Computed values

With GGA-PBEsol, we obtain for BiHf2KO6 (Amm2, orthorhombic) an average volume per atom of 13.9 Å³ per atom.
With B3LYP, we obtain for NbO5Ta (Pmc21, orthorhombic) a computed direct band gap of 4.340 eV.
Calculations on LiAlH4 (LAH) (P-43m, cubic) ((110) in-plane biaxial strain of -0.75%) with PBEsol+D3 yield a computed E_g of 3.58 eV.
Calculations on Li2MnN2 (P-3m1, trigonal) (uniaxial strain ε = +1.5% along [1-100]) with LAK yield an average volume per atom of 8.5 Å³ per atom.
With GGA-PBEsol, we obtain for InLi2Pd (F-43m, cubic) (uniaxial strain ε = +1% along [111]) a density of states at the Fermi energy of 0.385 states/eV per atom and an average Fermi velocity of 8.648 10⁵ m/s.
Calculations on Hf2Si4TiV (Pmm2, orthorhombic) with MACE-MPA-0 (machine-learned potential) yield an average volume per atom of 16.1 Å³ per atom.
With GGA-PBEsol, we obtain for CN8Si5 (I-4, tetragonal) (uniaxial strain ε = -1% along [001]) a cell length a of 6.390 Å, a cell parameter along the c axis of 6.102 Å, a crystal density of 3.525 g cm⁻³, a mean distance to the closest neighbouring atom of 1.644 Å, a minimum distance from C to its nearest neighbors of 1.528 Å and a longest center-to-vertex distance in the C coordination polyhedron of 1.528 Å.
Calculations on Ru5Pt (Pmmn) (-0.75% biaxial strain in the (001) plane) with r²SCAN yield a longest center-to-vertex distance in the Ru coordination polyhedron of 2.738 Å and a lattice strain perpendicular to the (001) planes of 0.530 %.
Calculations on H6Pb2Zn (I4/mmm, tetragonal) with rev-vdW-DF2 yield an average volume per atom of 12.0 Å³ per atom.
With LDA, we obtain for S9SeSn4V (P3m1, trigonal) ((0001) in-plane biaxial strain of -2.4%) a mean density of states in a window of roughly ±0.4 eV centred on E_F of 0.177 states/eV per atom, a spin polarization near the Fermi level of 58.14 % and a maximum spin magnetic moment on a single atom of 1.028 μB.
With GGA-PBEsol, we obtain for WVP2Cl2 (P-6m2) (on the lattice of WMoP2Cl2) a mean density of states in a window of roughly ±0.2 eV centred on E_F of 0.848 states/eV per atom.
With GGA-PBEsol, we obtain for K4Cl3Br (R-3m) a cell length a of 4.466 Å, a cell parameter along the c axis of 43.83 Å, a crystal density of 2.254 g cm⁻³, a mean distance to the closest neighbouring atom of 3.147 Å, a minimum distance from K to its nearest neighbors of 3.134 Å and a longest center-to-vertex distance in the K coordination polyhedron of 3.239 Å.
Calculations on a sheet of SnSe2 (tin(IV) selenide) (under an in-plane biaxial strain of +1.2%) with LDA yield a strain energy of 2.727 meV per atom and an average in-plane stress (tensile positive) of 0.965 N/m.
Calculations on γ′-trinickel aluminide (uniaxial strain ε = +2.4% along [001]) with GGA-PBEsol yield a crystal density of 7.693 g cm⁻³, a mean distance to the closest neighbouring atom of 2.466 Å, a minimum distance from Al to its nearest neighbors of 2.466 Å, a longest center-to-vertex distance in the Al coordination polyhedron of 2.507 Å and an average Poisson strain of -0.885 %. As measured, unstrained Ni3Al (Pm-3m) has a density of 7.5 g/cm³.
With r²SCAN, we obtain for Ag3Cu3Sn2 (Pm, monoclinic) ((001) in-plane biaxial strain of -0.75%) a mean density of states in a window of roughly ±0.2 eV centred on E_F of 0.216 states/eV per atom.
Calculations on MgNi3O4 (R-3m, rhombohedral) (under 3 GPa pressure) with rigid-ion Morse (force field) yield an average volume per atom of 9.1 Å³ per atom.
With GGA-PBEsol, we obtain for Ge4NiPt2Zr (Pm, monoclinic) (uniaxial strain ε = -1% along [010]) a mean density of states in a window of roughly ±0.2 eV centred on E_F of 0.501 states/eV per atom, a strain energy of 0.447 meV per atom and a uniaxial stress (tension positive) of -0.955 GPa.
Calculations on O3-sodium cobalt oxide with GGA-PBE yield a lowest ω_opt(Γ) (< 0 if imaginary) of 187.0 cm^-1.
Calculations on BaIn2 (P4/nmm, tetragonal) with r²SCAN yield an average volume per atom of 34.7 Å³ per atom.
Calculations on LaNi2Sn2 (I4/mmm, tetragonal) with LDA yield a mean density of states in a window of roughly ±0.2 eV centred on E_F of 0.781 states/eV per atom.
Calculations on CsF6RbSn (P3m1, trigonal) with GGA-PBEsol yield a CBM effective mass of 0.66 m_0.
Calculations on GaN6Sc5 (C2/m, monoclinic) with GGA-PBE (remark: doubtful: it includes the strain energy of another functional's geometry) yield a formation enthalpy of -1.64 eV/atom.
With HSE06@PBE, we obtain for BrHgPSr (Pmm2, orthorhombic) (uniaxial strain ε = -2% along [010]) a computed E_g of 0.89 eV.
Calculations on a sheet of Ge4SSeTe2 (+0.8% biaxial strain in its plane) with HSE06@PBE yield an electron affinity (EA) of 3.49 eV.
With GGA-PBE, we obtain for GeN4Si2 (Pm, monoclinic) (uniaxial strain ε = +1.5% along [100]) a CBM effective mass of 0.40 m_0.
Calculations on In2BNAs2 (P3m1) with PET-MAD-S 1.6 (machine-learned potential) yield a formation enthalpy of -0.03 eV/atom.
With PBE+D4, we obtain for KZnP (P63/mmc) (+2% biaxial strain in the (0001) plane, other dimensions held) (remark: without LO-TO splitting) an ω_max(Γ) of 305 cm^-1.
With rev-vdW-DF2, we obtain for Mo2S8TiW (Pmm2, orthorhombic) an average volume per atom of 18.0 Å³ per atom.
Calculations on GeSi5TiW2 (I4mm, tetragonal) with PET-MAD-S 1.6 (machine-learned potential) yield a formation enthalpy of -0.29 eV/atom.
Calculations on O6Pb2ScTa (Pmm2, orthorhombic) with MACE-MPA-0 (machine-learned potential) yield a formation enthalpy of -2.50 eV/atom.
Calculations on HfMo2W2Zr (Imm2, orthorhombic) with vdW-DF-C09 yield a computed E_g of 0.00 eV.
With GGA-PBE, we obtain for PtSi (platinum monosilicide) (P4/nmm, tetragonal) (remark: doubtful) a mean distance to the closest neighbouring atom of 2.434 Å and a cell length a of 3.449 Å.